DFT results

Task: estimate the r²SCAN result for the (310) face of tetragonal titanium gallium carbide (Ti8GaC4) in I4/m (top layer Ti, then Ti).
Answer: mean tensile surface stress (τ11 + τ22)/2 2.1 N/m